Computed values

Formula, Functional, Shortest bond from adsorbate C to surface Al [Å], C-H bond length within the adsorbate [Å], C-C bond length within the adsorbate [Å]
"CH2CCH2 adsorbed on the Al/Cu-terminated (001) surface of η2-CuAl, indexed with b < c < a", rev-vdW-DF2, 2.04, 1.10, 1.42